With r2SCAN+rVV10, we obtain for the etch step (*Ge)3GeH + HF(g) + NH3(g) → (*Ge)3GeF + H2(g) + NH3(g) (HF replacing H, with NH3 as the proton's relay) on Ge(111) with a monolayer of H (one on each outermost Ge atom) (1.25 nm² cell) a Ge-F distance at the transition state (a bond that the reaction forms) of 1.87 Å, a N-H distance at the transition state (a bond that the reaction forms) of 1.02 Å, a H-H distance at the transition state (a bond that the reaction forms) of 1.07 Å, a scissile F–H bond length in the transition structure of 1.94 Å, a scissile N–H bond length in the transition structure of 1.24 Å and a scissile Ge–H bond length in the transition structure of 1.82 Å.